Compound; Symmetry; Case; Functional; Result
(11-20) hexagonal IrRu surface; No. 187; 8.1 Å thick; DFT-LDA; DOS near EF (about ±0.2 eV) 1.513 states/eV per atom
rock-salt NZr; No. 225; -; vdW-DF; "DOS near EF (about ±0.2 eV) 0.333 states/eV per atom; average vF 10.23 10⁵ m/s"
(11-20) delafossite CuO2Pr surface; -; 3.7 Å thick; GGA-PBE; "DOS near EF (about ±0.2 eV) 1.024 states/eV per atom; degree of spin polarisation around EF 100 %; maximum local spin moment 1.876 Bohr magnetons"
cubic Pd; No. 227; -; r2SCAN meta-GGA; DOS near EF (about ±0.2 eV) 1.522 states/eV per atom